Computed values

monoclinic ZrO2 (space group P21/c), La on Zr's site next to Si on Zr's site, charge 0, spin 1/2, about C1 symmetry, nucleus: Zr with 7 O at 2.08 to 2.27 Å, 2.27 Å from the atom with the most spin / DD-PBE0 on HSE06 geometries (remark: a lower, rearranged state exists; the isotropic part lacks core polarization) / Zr-91 spin-dipolar hyperfine constant A_dip (A∥ = A_iso + 2A_dip) -0.35 MHz
HZO (space group Pc, #7), point defect W_Hf, polar orthorhombic phase, Hf and Zr in alternate (001) planes, charge -1, spin 3/2, about C1 symmetry, nucleus: Zr with 7 O at 2.05 to 2.29 Å, 3.42 Å from the atom with the most spin / PBEsol on HSE06 geometries (remark: hardly checked against measurements for such a metal; the isotropic part lacks core polarization) / Zr-91 spin-dipolar hyperfine constant A_dip (A∥ = A_iso + 2A_dip) -0.31 MHz